Relaxed structures from a DFT study of Ta(CH3O)4 adsorbed on Al-terminated Al3Ta(110) precovered with 10.8 O per nm²

They can include metastable forms and reference structures, such as a clean host or a free molecule. Learned potentials proposed many of the starting structures, and made any amorphous part.

A slab (Al66C4H12O19Ta19), relaxed in rev-vdW-DF2 with the first 48 atoms held:
120
Lattice="10.8783 0 0 -2.7196 12.8247 0 0 0 25" pbc="T T F"
Al 1.36 2.138 6
Al 4.079 2.138 6
Al 6.799 2.138 6
Al 9.518 2.138 6
Al -1.36 6.412 6
Al 1.36 6.412 6
Al 4.079 6.412 6
Al 6.799 6.412 6
Al -1.36 10.687 6
Al 1.36 10.687 6
Al 4.079 10.687 6
Al 6.799 10.687 6
Al 0 0 7.36
Ta 2.72 0 7.36
Al 5.439 0 7.36
Ta 8.159 0 7.36
Ta 0 4.275 7.36
Al 2.72 4.275 7.36
Ta 5.439 4.275 7.36
Al 8.159 4.275 7.36
Al 0 8.55 7.36
Ta 2.72 8.55 7.36
Al 5.439 8.55 7.36
Ta 8.159 8.55 7.36
Al 1.36 2.138 8.72
Al 4.079 2.138 8.72
Al 6.799 2.138 8.72
Al 9.518 2.138 8.72
Al -1.36 6.412 8.72
Al 1.36 6.412 8.72
Al 4.079 6.412 8.72
Al 6.799 6.412 8.72
Al -1.36 10.687 8.72
Al 1.36 10.687 8.72
Al 4.079 10.687 8.72
Al 6.799 10.687 8.72
Ta 0 0 10.079
Al 2.72 0 10.079
Ta 5.439 0 10.079
Al 8.159 0 10.079
Al 0 4.275 10.079
Ta 2.72 4.275 10.079
Al 5.439 4.275 10.079
Ta 8.159 4.275 10.079
Ta 0 8.55 10.079
Al 2.72 8.55 10.079
Ta 5.439 8.55 10.079
Al 8.159 8.55 10.079
Al 4.052 2.12 11.445
Al 1.344 2.159 11.448
Al -1.338 6.413 11.414
Al -1.343 10.712 11.433
Al 6.752 2.117 11.541
Al 9.482 2.128 11.499
Al 1.347 6.411 11.486
Al 4.091 6.379 11.503
Al 6.845 6.435 11.452
Al 1.349 10.722 11.491
Al 4.085 10.708 11.464
Al 6.809 10.661 11.478
Ta 8.261 8.585 12.624
Ta 5.482 4.362 12.731
Ta 2.62 0.038 12.798
Ta -0.066 4.298 12.761
Al 5.368 8.511 12.771
Al 8.137 12.794 12.763
Al 5.386 0.088 12.929
Al 8.141 4.365 12.884
Al -0.023 8.576 12.901
Ta 5.477 12.771 12.857
Ta 2.691 8.559 13.04
Al 2.646 4.288 13.102
O 4.055 3.359 13.795
Al 1.134 2.158 14.104
Al 9.197 2.247 14.204
Al 9.433 6.461 14.164
Al -1.496 10.673 14.227
Al 6.91 6.547 14.345
O 6.417 8.351 14.334
Al 4.066 10.529 14.339
O 7.67 3.303 14.36
Al 1.372 6.546 14.414
Al 1.451 10.698 14.36
O 5.669 11.192 14.398
O -0.013 5.51 14.533
Al 4.027 6.485 14.472
O 2.86 11.838 14.479
Al 4.099 1.806 14.647
O 2.678 5.352 14.607
O 5.499 5.542 14.596
Al 6.998 10.088 14.593
O -0.024 11.576 14.562
Al 6.737 1.802 14.72
O 8.234 0.852 14.807
O 2.454 1.327 14.85
O -0.237 2.771 14.968
O 8.242 6.422 15.419
O 8.301 10.559 15.604
O 5.395 1.818 15.782
Ta 2.679 8.604 15.831
O 1.266 7.219 16.204
O 4.051 7.187 16.246
O 4.132 9.964 16.194
O 1.382 10.063 16.188
H 0.141 5.747 17.122
H 5.208 11.495 17.081
H 3.43 11.706 17.116
H 5.509 6.043 17.167
H 5.812 7.815 17.166
H -0.441 10.261 17.165
C 4.249 10.977 17.218
H 0.625 11.697 17.216
C 1.05 6.33 17.32
C 5.045 7.032 17.273
C 0.599 10.601 17.272
H 1.91 5.65 17.417
H 0.925 6.924 18.236
H 1.019 10.26 18.23
H 4.218 10.499 18.208
H 4.567 7.113 18.261

A slab (Al66C4H12O19Ta19), relaxed in rev-vdW-DF2 with the first 48 atoms held:
120
Lattice="10.8783 0 0 -2.7196 12.8247 0 0 0 25" pbc="T T F"
Al 1.36 2.138 6
Al 4.079 2.138 6
Al 6.799 2.138 6
Al 9.518 2.138 6
Al -1.36 6.412 6
Al 1.36 6.412 6
Al 4.079 6.412 6
Al 6.799 6.412 6
Al -1.36 10.687 6
Al 1.36 10.687 6
Al 4.079 10.687 6
Al 6.799 10.687 6
Al 0 0 7.36
Ta 2.72 0 7.36
Al 5.439 0 7.36
Ta 8.159 0 7.36
Ta 0 4.275 7.36
Al 2.72 4.275 7.36
Ta 5.439 4.275 7.36
Al 8.159 4.275 7.36
Al 0 8.55 7.36
Ta 2.72 8.55 7.36
Al 5.439 8.55 7.36
Ta 8.159 8.55 7.36
Al 1.36 2.138 8.72
Al 4.079 2.138 8.72
Al 6.799 2.138 8.72
Al 9.518 2.138 8.72
Al -1.36 6.412 8.72
Al 1.36 6.412 8.72
Al 4.079 6.412 8.72
Al 6.799 6.412 8.72
Al -1.36 10.687 8.72
Al 1.36 10.687 8.72
Al 4.079 10.687 8.72
Al 6.799 10.687 8.72
Ta 0 0 10.079
Al 2.72 0 10.079
Ta 5.439 0 10.079
Al 8.159 0 10.079
Al 0 4.275 10.079
Ta 2.72 4.275 10.079
Al 5.439 4.275 10.079
Ta 8.159 4.275 10.079
Ta 0 8.55 10.079
Al 2.72 8.55 10.079
Ta 5.439 8.55 10.079
Al 8.159 8.55 10.079
Al 1.384 2.141 11.413
Al 9.516 2.131 11.403
Al 6.806 6.443 11.437
Al 4.087 2.103 11.464
Al 6.776 2.097 11.485
Al -1.334 6.433 11.474
Al 1.364 6.387 11.492
Al 4.083 6.368 11.503
Al -1.354 10.706 11.469
Al 1.36 10.744 11.501
Al 4.086 10.743 11.501
Al 6.801 10.706 11.473
Ta 8.165 8.51 12.641
Ta -0.003 4.247 12.743
Ta 5.511 4.314 12.693
Ta 2.667 0.023 12.801
Ta 8.227 0.035 12.814
Al 0.091 8.565 12.765
Al 5.359 8.58 12.763
Al -2.712 12.811 12.819
Al 8.253 4.342 12.871
Al 5.45 0.083 13.019
Ta 2.724 8.58 13.034
Al 2.702 4.345 13.117
O 4.089 3.401 13.855
Al 1.26 2.191 14.031
Al 9.634 2.206 14.027
O 7.034 3.679 14.033
O -0.971 8.659 14.303
O 6.43 8.69 14.304
Al -1.454 10.503 14.313
Al 1.382 6.516 14.391
Al 4.034 6.522 14.367
Al 6.893 10.523 14.364
Al 1.429 10.639 14.436
Al 4.023 10.648 14.388
O 5.61 5.809 14.483
Al 9.396 6.846 14.543
O -0.154 5.717 14.553
Al 6.926 6.924 14.63
O -0.058 11.503 14.562
O 5.501 11.533 14.57
O 2.724 11.843 14.576
Al 4.141 1.811 14.661
Al 6.807 2.012 14.65
O 2.708 5.366 14.665
O 8.384 1.319 14.847
O 2.498 1.308 14.88
O 8.179 10.696 15.48
O 5.484 1.849 15.734
O 8.191 6.707 15.78
Ta 2.748 8.567 15.835
O 1.308 7.22 16.216
O 4.12 7.176 16.218
O 1.376 9.969 16.245
O 4.09 10.007 16.21
H 4.236 5.27 17.043
H -0.43 9.278 17.031
H -0.169 11.053 17.092
H 1.46 5.392 17.2
C 0.311 10.073 17.206
H 5.136 11.508 17.171
H 3.351 11.668 17.231
C 4.503 6.306 17.298
C 0.972 6.37 17.327
C 4.192 10.96 17.288
H -0.118 6.233 17.352
H 5.592 6.374 17.437
H 3.994 6.611 18.224
H 0.728 9.977 18.22
H 4.183 10.425 18.249
H 1.307 6.834 18.268

A slab (Al66O15Ta18), relaxed in rev-vdW-DF2 with the first 48 atoms held:
99
Lattice="10.8783 0 0 -2.7196 12.8247 0 0 0 25" pbc="T T F"
Al 1.36 2.138 6
Al 4.079 2.138 6
Al 6.799 2.138 6
Al 9.518 2.138 6
Al -1.36 6.412 6
Al 1.36 6.412 6
Al 4.079 6.412 6
Al 6.799 6.412 6
Al -1.36 10.687 6
Al 1.36 10.687 6
Al 4.079 10.687 6
Al 6.799 10.687 6
Al 0 0 7.36
Ta 2.72 0 7.36
Al 5.439 0 7.36
Ta 8.159 0 7.36
Ta 0 4.275 7.36
Al 2.72 4.275 7.36
Ta 5.439 4.275 7.36
Al 8.159 4.275 7.36
Al 0 8.55 7.36
Ta 2.72 8.55 7.36
Al 5.439 8.55 7.36
Ta 8.159 8.55 7.36
Al 1.36 2.138 8.72
Al 4.079 2.138 8.72
Al 6.799 2.138 8.72
Al 9.518 2.138 8.72
Al -1.36 6.412 8.72
Al 1.36 6.412 8.72
Al 4.079 6.412 8.72
Al 6.799 6.412 8.72
Al -1.36 10.687 8.72
Al 1.36 10.687 8.72
Al 4.079 10.687 8.72
Al 6.799 10.687 8.72
Ta 0 0 10.079
Al 2.72 0 10.079
Ta 5.439 0 10.079
Al 8.159 0 10.079
Al 0 4.275 10.079
Ta 2.72 4.275 10.079
Al 5.439 4.275 10.079
Ta 8.159 4.275 10.079
Ta 0 8.55 10.079
Al 2.72 8.55 10.079
Ta 5.439 8.55 10.079
Al 8.159 8.55 10.079
Al -1.335 6.416 11.427
Al 1.356 6.392 11.444
Al 4.09 6.356 11.445
Al -1.348 10.716 11.446
Al 1.351 10.733 11.435
Al 4.086 10.738 11.438
Al 4.066 2.099 11.471
Al 9.499 2.132 11.508
Al 1.356 2.158 11.461
Al 6.836 6.432 11.463
Al 6.804 10.685 11.504
Al 6.76 2.103 11.554
Ta 8.244 8.559 12.629
Al 5.382 8.559 12.744
Ta 2.643 0.018 12.833
Ta -0.037 4.316 12.808
Ta 5.466 4.352 12.758
Ta 2.691 8.557 12.752
Al 8.145 12.744 12.802
Al 8.147 4.442 12.896
Al -0.037 8.565 12.854
Ta 5.476 12.794 12.88
Al 5.408 0.037 13.033
Al 2.667 4.314 13.226
O 4.075 3.402 13.931
Al 1.137 2.133 14.093
Al 9.179 2.349 14.17
Al 9.431 6.489 14.233
Al 3.993 6.628 14.175
Al 1.45 6.689 14.247
Al 3.959 10.448 14.17
Al 1.452 10.524 14.182
O 7.577 3.327 14.308
O 6.477 8.474 14.307
Al -1.468 10.632 14.252
Al 6.895 6.696 14.536
O 0.066 5.699 14.591
O 5.45 5.753 14.611
Al 6.906 10.242 14.625
O 5.457 11.155 14.649
O 0.043 11.428 14.619
O 2.756 11.689 14.557
Al 4.096 1.802 14.712
O 2.714 5.509 14.661
O 8.316 0.919 14.802
O 2.452 1.276 14.834
Al 6.757 1.765 14.761
O -0.222 2.9 14.864
O 8.264 6.443 15.505
O 8.282 10.57 15.559
O 5.415 1.77 15.804
